DFT results

We ran DFT (r2SCAN) on Na2IrO3 (space group C2/m) and found that its shear modulus G is 54 GPa and its elastic modulus (E) is 139 GPa.
When a (100) slab of KPt4Si4 (space group I422) is calculated with DFT (r2SCAN), the surface formation energy is 1.0 J m⁻².
We ran DFT (r2SCAN) on Mn3Al4 (space group Immm) and found that its volume per atom is 14 Å3/atom.
When ZrSi2O6 (space group C2/c) is calculated with DFT (r2SCAN), the volume per atom is 13 Å3/atom.
When a (010) slab of BiInTa2O8 (space group P-1) is calculated with DFT (r2SCAN), the surface formation energy is 0.9 J m⁻².
When a (001) slab of PrY17Ir6O36 (space group P1) is calculated with DFT (r2SCAN) (remark: may be polar), the surface formation energy is 1.3 J m⁻².
When the (201) surface of Y2Cu2Ag (space group P4/mbm) is calculated with r²SCAN+rVV10, the work function Φ is 3.5 eV.
When a Ne interstitial in MgCu5 (space group R32) is calculated with DFT (r2SCAN), the relaxation volume Ω_rel of an interstitial neon atom is 28.5 Å^3 and the ΔM_tot of the cell on adding one Ne atom is 0.00 μB.